Computed values

| crystal | theory | preferred charge state when the Fermi level lies at the middle of the band gap [e] |
|---|---|---|
| Mo on Se's site in free-standing monolayer 2H-WSe2 | r2SCAN+rVV10 | 0.00 |